r²SCAN predicts that ordered AlAs0.5Sb0.5 (P-4m2, tetragonal) has an electron effective mass of 0.18 m_e.
GGA-PBE gives LuVS4 (I4_1/amd, tetragonal) an electron effective mass of 0.54 m_e.